BaPdBiO6 (space group P312) | HSE06 | formation energy -0.92 eV/atom
MgCu₂Cd (space group Fm3̄m) | PET-OMAD-S (machine-learned potential) | formation energy -0.04 eV/atom